{"formula": "monoclinic Rb2AmO3", "sg": "C2/m, #12", "xc": "r²SCAN", "cohesive energy [eV/atom]": 4.30, "density [g/cm³]": 6.83}
{"formula": "Ti3PdPt2", "sg": "Cmmm", "xc": "r²SCAN", "Neel temperature [K]": 158, "Curie Weiss temperature [K]": 241}
{"formula": "ErS on top of ZnO (000-1)", "xc": "r²SCAN", "interface energy [J/m²]": -3.36}
{"formula": "tetragonal Ca3YCo8P8", "sg": "P4/mmm, #123", "xc": "r2SCAN + SOC", "magnetic anisotropy constant [MJ/m³]": -0.37, "magnetic anisotropy energy [meV per magnetic atom]": -0.080}
{"formula": "Li2BaMg2Ge2", "sg": "R-3m", "case": "holes", "xc": "r2SCAN + SOC", "remark": "The undoped crystal's own electrons and holes change the coefficient by 10 μV/K or more up to 10²⁰ per cm³ at 300 K, up to 10²⁰ at 600 K and up to 10²⁰ at 900 K, and the second set's often at heavier doping and lower temperature too. Those values, of which some even have their sign reversed, hang on the overlap, and on giving electrons and holes the same relaxation time. r2SCAN can close a real gap. HSE06 gives these bands no gap", "Seebeck coefficient at 900 K (doping 1e+20 per cm³) [μV/K]": -2}
{"formula": "orthorhombic BaAu2Si2", "sg": "Fddd, #70", "xc": "r²SCAN", "field gradient Vzz (Au) [×10²¹ V/m²]": 37.3, "field gradient's asymmetry (Au)": 0.49}
{"formula": "rhombohedral Ba6SnNb4O18", "sg": "R-3m, #166", "case": "tin antisite on the niobium site, 6c site at fractional coordinates (0, 0, 0.28), growth optimized for forming this defect", "xc": "r2SCAN with HSE06 band edges", "formation energy with Fermi level in mid gap [eV]": -0.05}
{"formula": "tetragonal Sc2TiAuN", "sg": "P4/mmm, #123", "xc": "r²SCAN", "field gradient Vzz (Au) [×10²¹ V/m²]": 5.54, "field gradient's asymmetry (Au)": 0.00, "quadrupole coupling size (Au) [MHz]": 73.3, "highest NQR line (Au) [MHz]": 36.7}
{"formula": "orthorhombic Zr2CuGe4", "sg": "Cmcm, #63", "xc": "r2SCAN + SOC", "remark": "The undoped crystal's own electrons and holes change the coefficient by 10 μV/K or more up to 10²¹ per cm³ at 300 K, up to 10²¹ at 600 K and up to 10²¹ at 900 K, and the second set's often at heavier doping and lower temperature too. Those values hang on the overlap, and on giving electrons and holes the same relaxation time", "undoped Seebeck coefficient (600 K) [μV/K]": 9, "undoped Seebeck coefficient (900 K) [μV/K]": 12}
{"formula": "hexagonal Pd2AgAu3In3", "sg": "P-62m, #189", "xc": "r²SCAN", "field gradient Vzz (Ag) [×10²¹ V/m²]": 0.95}
{"formula": "ε-indium monoselenide", "case": "valence-band holes", "xc": "HSE06 + SOC", "Seebeck coefficient at 300 K (doping 1e+21 per cm³) [μV/K]": 24}
{"formula": "Ca2Ir2Ge", "sg": "C2/c", "xc": "r²SCAN", "quadrupole coupling size (Ir) [MHz]": 505, "highest NQR line (Ir) [MHz]": 266}